Formula; Symmetry; System; Functional; Theoretical bandgap [eV]
monoclinic CdI3; C2; +0.8% isotropic strain within the (100) plane; HSE06; 2.8